Computed values

* orthorhombic CsNa2Cl3 [Immm]: r2SCAN+rVV10 number of electrons in occupied 5p states per Cs atom 6.0, centre of gravity of the occupied Cs 5p states with respect to the top of the valence band -5.89 eV, number of electrons in occupied 3p states per Cl atom 5.8, centre of gravity of the occupied Cl 3p states with respect to the top of the valence band -0.77 eV
* orthorhombic La3Pd4Ga4 [Immm]: DFT-r2SCAN number of electrons in occupied 5d states per La atom 1.9, La 5d-band center vs. EF (occupied states) -2.33 eV, number of electrons in occupied 4f states per La atom 0.2, La 4f-band center vs. EF (occupied states) -1.69 eV, number of electrons in occupied 4d states per Pd atom 9.2, Pd 4d-band center vs. EF (occupied states) -3.33 eV
* tetragonal Ag2GaBSe4 [I-4]: DFT-r2SCAN number of electrons in occupied 4p states per Se atom 4.5, centre of gravity of the occupied Se 4p states with respect to the top of the valence band -3.17 eV
* monoclinic Rb3PuO4(OH)2·H2O [P2_1/c]: r2SCAN+U number of electrons in occupied 4p states per Rb atom 6.0, centre of gravity of the occupied Rb 4p states with respect to the top of the valence band -9.11 eV, number of electrons in occupied 6d states per Pu atom 1.7, centre of gravity of the occupied Pu 6d states with respect to the top of the valence band -3.09 eV, number of electrons in occupied 5f states per Pu atom 4.8, centre of gravity of the occupied Pu 5f states with respect to the top of the valence band -1.54 eV
* triclinic CeCl3·7H2O [P-1]: r2SCAN+rVV10 number of electrons in occupied 1s states per H atom 0.4, centre of gravity of the occupied H 1s states with respect to the top of the valence band -9.49 eV, number of electrons in occupied 3p states per Cl atom 5.6, centre of gravity of the occupied Cl 3p states with respect to the top of the valence band -3.57 eV
* tetragonal SrPdAl [P4/nmm]: DFT-r2SCAN number of electrons in occupied 4d states per Pd atom 9.5, Pd 4d-band center vs. EF (occupied states) -3.48 eV, number of electrons in occupied 3p states per Al atom 2.3, Al 3p-band center vs. EF (occupied states) -2.96 eV
* anhydrous copper nitroprusside (CuFe(NO)(CN)5): DFT-r2SCAN number of electrons in occupied 3d states per Cu atom 9.2, centre of gravity of the occupied Cu 3d states with respect to the top of the valence band -1.97 eV, number of electrons in occupied 3d states per Fe atom 6.6, centre of gravity of the occupied Fe 3d states with respect to the top of the valence band -2.49 eV, number of electrons in occupied 2p states per C atom 2.5, centre of gravity of the occupied C 2p states with respect to the top of the valence band -3.27 eV
* WRu2P [P4/mmm]: DFT-r2SCAN number of electrons in occupied 5d states per W atom 4.8, W 5d-band center vs. EF (occupied states) -2.77 eV, number of electrons in occupied 4d states per Ru atom 7.2, Ru 4d-band center vs. EF (occupied states) -3.19 eV, number of electrons in occupied 3p states per P atom 3.2, P 3p-band center vs. EF (occupied states) -5.99 eV
* monoclinic KSr2LaTe4 [P2/m]: r2SCAN+rVV10 number of electrons in occupied 3p states per K atom 6.0, centre of gravity of the occupied K 3p states with respect to the top of the valence band -13.06 eV, number of electrons in occupied 5d states per La atom 1.8, number of electrons in occupied 4f states per La atom 0.2, centre of gravity of the occupied La 4f states with respect to the top of the valence band -1.02 eV, number of electrons in occupied 5s states per Te atom 1.8
* monoclinic Zr2Ni6Zn [C2/m]: DFT-r2SCAN number of electrons in occupied 4d states per Zr atom 3.2, Zr 4d-band center vs. EF (occupied states) -2.61 eV, number of electrons in occupied 3d states per Ni atom 8.9, Ni 3d-band center vs. EF (occupied states) -1.99 eV, number of electrons in occupied 3d states per Zn atom 9.9, Zn 3d-band center vs. EF (occupied states) -7.59 eV
* orthorhombic Li3AgBr4 [Pmn2_1]: r2SCAN+rVV10 number of electrons in occupied 4d states per Ag atom 9.9, centre of gravity of the occupied Ag 4d states with respect to the top of the valence band -1.54 eV, number of electrons in occupied 4p states per Br atom 5.7, centre of gravity of the occupied Br 4p states with respect to the top of the valence band -1.86 eV
* triclinic Ba2V3HP6O22 [P-1]: r2SCAN+U number of electrons in occupied 5p states per Ba atom 6.0, centre of gravity of the occupied Ba 5p states with respect to the top of the valence band -12.10 eV, number of electrons in occupied 3d states per V atom 3.0, centre of gravity of the occupied V 3d states with respect to the top of the valence band -2.36 eV, number of electrons in occupied 1s states per H atom 0.4, centre of gravity of the occupied H 1s states with respect to the top of the valence band -9.62 eV